Relaxed structures from a DFT study of NH2NH adsorbed on Ir(100)

They can include metastable forms and reference structures, such as a clean host or a free molecule. Learned potentials proposed many of the starting structures, and made any amorphous part.

A slab (H3Ir80N2), relaxed in rev-vdW-DF2 with the first 48 atoms held:
85
Lattice="10.9144 0 0 0 10.9144 0 0 0 25" pbc="T T F"
Ir 0 0 6
Ir 2.729 0 6
Ir 5.457 0 6
Ir 8.186 0 6
Ir 0 2.729 6
Ir 2.729 2.729 6
Ir 5.457 2.729 6
Ir 8.186 2.729 6
Ir 0 5.457 6
Ir 2.729 5.457 6
Ir 5.457 5.457 6
Ir 8.186 5.457 6
Ir 0 8.186 6
Ir 2.729 8.186 6
Ir 5.457 8.186 6
Ir 8.186 8.186 6
Ir 1.364 1.364 7.929
Ir 4.093 1.364 7.929
Ir 6.822 1.364 7.929
Ir 9.55 1.364 7.929
Ir 1.364 4.093 7.929
Ir 4.093 4.093 7.929
Ir 6.822 4.093 7.929
Ir 9.55 4.093 7.929
Ir 1.364 6.822 7.929
Ir 4.093 6.822 7.929
Ir 6.822 6.822 7.929
Ir 9.55 6.822 7.929
Ir 1.364 9.55 7.929
Ir 4.093 9.55 7.929
Ir 6.822 9.55 7.929
Ir 9.55 9.55 7.929
Ir 0 0 9.859
Ir 2.729 0 9.859
Ir 5.457 0 9.859
Ir 8.186 0 9.859
Ir 0 2.729 9.859
Ir 2.729 2.729 9.859
Ir 5.457 2.729 9.859
Ir 8.186 2.729 9.859
Ir 0 5.457 9.859
Ir 2.729 5.457 9.859
Ir 5.457 5.457 9.859
Ir 8.186 5.457 9.859
Ir 0 8.186 9.859
Ir 2.729 8.186 9.859
Ir 5.457 8.186 9.859
Ir 8.186 8.186 9.859
Ir 9.569 1.349 11.794
Ir 1.385 1.362 11.816
Ir 6.822 1.361 11.818
Ir 1.365 4.094 11.816
Ir 4.096 4.101 11.819
Ir 6.825 4.086 11.832
Ir 9.553 4.096 11.812
Ir 1.352 6.822 11.816
Ir 4.088 6.829 11.81
Ir 6.819 6.824 11.821
Ir 1.366 9.548 11.819
Ir 6.824 9.549 11.815
Ir 9.555 9.532 11.814
Ir 4.092 9.564 11.812
Ir 4.124 1.397 11.859
Ir 9.526 6.798 11.852
Ir 2.732 0 13.641
Ir 0.014 2.718 13.632
Ir 2.722 2.738 13.65
Ir 8.251 2.674 13.597
Ir 0.002 5.448 13.647
Ir 2.713 5.466 13.635
Ir -0.001 8.184 13.642
Ir 2.723 8.193 13.64
Ir 5.448 8.205 13.632
Ir 8.179 8.187 13.648
Ir 0.004 10.91 13.635
Ir 5.467 10.903 13.649
Ir 8.197 10.903 13.632
Ir 5.478 2.715 13.735
Ir 8.197 5.406 13.748
Ir 5.374 5.523 13.681
N 6.669 5.029 15.198
N 6.268 3.66 15.57
H 7.068 3.148 15.975
H 6.688 5.622 16.036
H 5.501 3.72 16.255

A slab (H3Ir80N2), relaxed in rev-vdW-DF2 with the first 48 atoms held:
85
Lattice="10.9144 0 0 0 10.9144 0 0 0 25" pbc="T T F"
Ir 0 0 6
Ir 2.729 0 6
Ir 5.457 0 6
Ir 8.186 0 6
Ir 0 2.729 6
Ir 2.729 2.729 6
Ir 5.457 2.729 6
Ir 8.186 2.729 6
Ir 0 5.457 6
Ir 2.729 5.457 6
Ir 5.457 5.457 6
Ir 8.186 5.457 6
Ir 0 8.186 6
Ir 2.729 8.186 6
Ir 5.457 8.186 6
Ir 8.186 8.186 6
Ir 1.364 1.364 7.929
Ir 4.093 1.364 7.929
Ir 6.822 1.364 7.929
Ir 9.55 1.364 7.929
Ir 1.364 4.093 7.929
Ir 4.093 4.093 7.929
Ir 6.822 4.093 7.929
Ir 9.55 4.093 7.929
Ir 1.364 6.822 7.929
Ir 4.093 6.822 7.929
Ir 6.822 6.822 7.929
Ir 9.55 6.822 7.929
Ir 1.364 9.55 7.929
Ir 4.093 9.55 7.929
Ir 6.822 9.55 7.929
Ir 9.55 9.55 7.929
Ir 0 0 9.859
Ir 2.729 0 9.859
Ir 5.457 0 9.859
Ir 8.186 0 9.859
Ir 0 2.729 9.859
Ir 2.729 2.729 9.859
Ir 5.457 2.729 9.859
Ir 8.186 2.729 9.859
Ir 0 5.457 9.859
Ir 2.729 5.457 9.859
Ir 5.457 5.457 9.859
Ir 8.186 5.457 9.859
Ir 0 8.186 9.859
Ir 2.729 8.186 9.859
Ir 5.457 8.186 9.859
Ir 8.186 8.186 9.859
Ir 1.371 1.362 11.809
Ir 4.093 1.362 11.819
Ir 6.816 1.362 11.812
Ir 9.55 1.367 11.811
Ir 1.372 4.092 11.809
Ir 4.093 4.094 11.818
Ir 6.814 4.09 11.809
Ir 9.55 4.093 11.813
Ir 1.354 6.829 11.833
Ir 4.091 6.822 11.822
Ir 6.828 6.826 11.828
Ir 9.55 6.817 11.829
Ir 1.355 9.541 11.832
Ir 4.093 9.547 11.822
Ir 6.828 9.543 11.83
Ir 9.55 9.554 11.828
Ir 0.004 0.023 13.631
Ir 2.729 0.003 13.64
Ir 5.458 0.002 13.64
Ir 8.184 0.019 13.635
Ir 0.002 2.728 13.632
Ir 2.727 2.728 13.637
Ir 5.459 2.728 13.637
Ir 8.184 2.729 13.633
Ir 0.003 5.433 13.633
Ir 8.183 5.436 13.632
Ir 2.729 5.453 13.64
Ir 5.457 5.454 13.64
Ir 2.735 8.186 13.645
Ir 5.452 8.186 13.645
Ir 0.036 8.19 13.731
Ir 8.155 8.182 13.72
N 9.557 8.111 15.281
H 9.553 7.18 15.712
H 9.611 10.001 15.899
N 9.581 9.061 16.324
H 8.727 8.972 16.888

A slab (H3Ir80N2), relaxed in rev-vdW-DF2 with the first 48 atoms held:
85
Lattice="10.9144 0 0 0 10.9144 0 0 0 25" pbc="T T F"
Ir 0 0 6
Ir 2.729 0 6
Ir 5.457 0 6
Ir 8.186 0 6
Ir 0 2.729 6
Ir 2.729 2.729 6
Ir 5.457 2.729 6
Ir 8.186 2.729 6
Ir 0 5.457 6
Ir 2.729 5.457 6
Ir 5.457 5.457 6
Ir 8.186 5.457 6
Ir 0 8.186 6
Ir 2.729 8.186 6
Ir 5.457 8.186 6
Ir 8.186 8.186 6
Ir 1.364 1.364 7.929
Ir 4.093 1.364 7.929
Ir 6.822 1.364 7.929
Ir 9.55 1.364 7.929
Ir 1.364 4.093 7.929
Ir 4.093 4.093 7.929
Ir 6.822 4.093 7.929
Ir 9.55 4.093 7.929
Ir 1.364 6.822 7.929
Ir 4.093 6.822 7.929
Ir 6.822 6.822 7.929
Ir 9.55 6.822 7.929
Ir 1.364 9.55 7.929
Ir 4.093 9.55 7.929
Ir 6.822 9.55 7.929
Ir 9.55 9.55 7.929
Ir 0 0 9.859
Ir 2.729 0 9.859
Ir 5.457 0 9.859
Ir 8.186 0 9.859
Ir 0 2.729 9.859
Ir 2.729 2.729 9.859
Ir 5.457 2.729 9.859
Ir 8.186 2.729 9.859
Ir 0 5.457 9.859
Ir 2.729 5.457 9.859
Ir 5.457 5.457 9.859
Ir 8.186 5.457 9.859
Ir 0 8.186 9.859
Ir 2.729 8.186 9.859
Ir 5.457 8.186 9.859
Ir 8.186 8.186 9.859
Ir 1.351 1.351 11.843
Ir 4.088 1.369 11.812
Ir 6.822 1.371 11.809
Ir 9.564 1.352 11.838
Ir 1.364 4.091 11.816
Ir 4.094 4.093 11.817
Ir 6.82 4.093 11.818
Ir 9.547 4.094 11.815
Ir 1.355 6.832 11.832
Ir 4.092 6.814 11.811
Ir 6.821 6.813 11.809
Ir 9.561 6.835 11.833
Ir 1.366 9.548 11.831
Ir 4.094 9.549 11.81
Ir 6.82 9.548 11.809
Ir 9.551 9.553 11.83
Ir 5.457 0.001 13.633
Ir 8.155 0.001 13.632
Ir 2.73 2.729 13.64
Ir 5.456 2.726 13.636
Ir 8.181 2.731 13.64
Ir 10.913 2.749 13.646
Ir 0 5.442 13.642
Ir 2.731 5.455 13.64
Ir 5.457 5.458 13.638
Ir 8.182 5.458 13.64
Ir 2.751 8.182 13.631
Ir 5.458 8.183 13.632
Ir 8.163 8.184 13.63
Ir 2.759 10.912 13.637
Ir 10.897 0.029 13.736
Ir 10.911 8.142 13.725
N 10.894 8.9 15.718
N 10.887 10.341 15.652
H 10.084 8.527 16.23
H 0.851 8.594 16.17
H 10.074 10.686 16.177
